| Crystal | Symmetry | System | Functional | Remark | Result |
|---|---|---|---|---|---|
| Co4AlB4(112) | Immm | - | RPBE | - | E_ad of H using RPBE -0.25 eV; E_ad of S using RPBE -1.28 eV; RPBE adsorption energy difference E_ads(H) − E_ads(S) 1.03 eV |
| Co8Al7(123) | P4/m | - | RPBE | - | E_ad of H using RPBE -0.65 eV; E_ad of N using RPBE -0.58 eV; RPBE adsorption energy difference E_ads(H) − E_ads(N) -0.08 eV |
| YCoGe2(131) | Cmcm | - | RPBE | - | E_ad of H using RPBE -0.25 eV |
| titanium diantimonide (TiSb2) | I4/mcm | (112) surface, slab: large | RPBE | - | E_ad of H using RPBE 0.20 eV |
| Ru2ZnSn(110) | Fm-3m | - | RPBE | - | E_ad of H using RPBE -0.54 eV; *OH adsorption energy ΔE from RPBE 0.10 eV; H adsorption energy minus OH adsorption energy (RPBE) -0.64 eV |
| RhPt4 | I4/m | (121) surface, slab: large | RPBE | - | E_ad of H using RPBE -0.37 eV; E_ad of O using RPBE 1.17 eV; RPBE adsorption energy difference E_ads(H) − E_ads(O) -1.54 eV |
| NiCu17Ge2(001) | Pmm2 | - | RPBE | - | E_ad of H using RPBE -0.46 eV; *OH adsorption energy ΔE from RPBE -0.17 eV; H adsorption energy minus OH adsorption energy (RPBE) -0.29 eV |
| Ni2Cu4Sn5 | C2/c | (100) surface, slab: large | RPBE | - | E_ad of H using RPBE -0.11 eV; E_ad of S using RPBE -0.65 eV; RPBE adsorption energy difference E_ads(H) − E_ads(S) 0.54 eV |
| MoAlGe | Fdd2 | slab: large | RPBE | - | E_ad of H using RPBE -0.55 eV; E_ad of N using RPBE -1.02 eV; RPBE adsorption energy difference E_ads(H) − E_ads(N) 0.47 eV |
| LiPt4CuZnAl | P4/mmm | - | RPBE | −0.29 eV on another face | E_ad of H using RPBE -0.53 eV |
| Hf4SiN3 | P63/mmc | (10-10) surface | RPBE | - | E_ad of H using RPBE -0.40 eV; E_ad of S using RPBE -1.92 eV; RPBE adsorption energy difference E_ads(H) − E_ads(S) 1.53 eV |
| ThNiBN | P4/nmm | (001) surface | RPBE | - | E_ad of H using RPBE 0.17 eV |
| LaPrSn6 | P4/mmm | (112) surface | RPBE | - | E_ad of H using RPBE 0.46 eV; *CO adsorption energy ΔE from RPBE -0.48 eV; H adsorption energy minus CO adsorption energy (RPBE) 0.94 eV |
| C54 niobium disilicide(311) | - | slab: large | RPBE | - | E_ad of H using RPBE -0.06 eV |
| telluropalladinite (Pd9Te4) | - | - | RPBE | - | E_ad of H using RPBE -0.24 eV |
| Ti2Nb3S4(10-1) | C2/m | slab: large | RPBE | - | E_ad of H using RPBE 0.16 eV |
| NaNi2CoO4 | Cmmm | (021) surface | RPBE | - | E_ad of H using RPBE -0.10 eV |
| LiPt2Ga(111) | P4/mmm | slab: large | RPBE | - | E_ad of H using RPBE -0.46 eV; E_ad of S using RPBE -1.05 eV; RPBE adsorption energy difference E_ads(H) − E_ads(S) 0.59 eV |
| modderite (cobalt arsenide) | - | (011) surface, slab: large | RPBE | - | E_ad of H using RPBE 0.01 eV; E_ad of S using RPBE -0.24 eV; RPBE adsorption energy difference E_ads(H) − E_ads(S) 0.25 eV |
| Ni7Cu4Zn | P63 | (0001) surface | RPBE | - | E_ad of H using RPBE -0.15 eV |
| Ni13In9 | P-3m1 | (11-20) surface, slab: large | RPBE | - | E_ad of H using RPBE -0.64 eV |
| Co5Ga4Ge(11-20) | R-3m | slab: large | RPBE | - | E_ad of H using RPBE -0.19 eV; E_ad of Cl using RPBE -0.50 eV; RPBE adsorption energy difference E_ads(H) − E_ads(Cl) 0.31 eV |
| Fe3CuAl4(001) | P4/mmm | slab: large | RPBE | - | E_ad of H using RPBE -0.36 eV; E_ad of N using RPBE -1.12 eV; RPBE adsorption energy difference E_ads(H) − E_ads(N) 0.76 eV |
| LuScMg4Rh4(010) | Cmmm | - | RPBE | - | E_ad of H using RPBE -0.03 eV; E_ad of O using RPBE -0.59 eV; RPBE adsorption energy difference E_ads(H) − E_ads(O) 0.56 eV |
| Rh3PdIn4(101) | I4/mmm | - | RPBE | - | E_ad of H using RPBE -0.22 eV |
| TaMo7PdAu3(001) | C2/m | slab: large | RPBE | - | E_ad of H using RPBE 0.24 eV; *CO adsorption energy ΔE from RPBE -0.61 eV; H adsorption energy minus CO adsorption energy (RPBE) 0.85 eV |
| L10 PtZn(101) | - | - | RPBE | - | E_ad of H using RPBE -0.26 eV; E_ad of S using RPBE -0.70 eV; RPBE adsorption energy difference E_ads(H) − E_ads(S) 0.44 eV |
| Rh2SnTe(100) | P2_1/c | - | RPBE | - | E_ad of H using RPBE -0.21 eV |
| TlTi2TaS6 | P-31m | (0001) surface, slab: large | RPBE | - | E_ad of H using RPBE 0.63 eV |
| WC-type niobium nitride(10-10) | - | - | RPBE | - | E_ad of H using RPBE -0.88 eV |
| CoCuZn2Sb2 | I-42d | (102) surface | RPBE | relaxed again to a volume 9% larger than its try's | E_ad of H using RPBE -0.25 eV |
| Pd3S2(10-11) | R32 | - | RPBE | - | E_ad of H using RPBE 0.20 eV |